Computed values

SmMgCuAs2 (P63mc); DFT-r2SCAN; ΔEf -0.96 eV per atom
orthorhombic LiBH4 (#19); DFT-r2SCAN; average volume per atom 8.4 Å^3/atom
monoclinic WNb2Se4Br2 (#8); r2SCAN+rVV10; average volume per atom 21.9 Å^3/atom
monoclinic In3AsTe3 (#6); DFT-HSE06; magnetization M 0.00 Bohr magnetons per atom